Q: What does RPA@r2SCAN give for SiO<sub>2</sub> (space group I4<sub>1</sub>/amd)?
A: The total energy with respect to the Pa-3 structure is -307.1 meV per atom.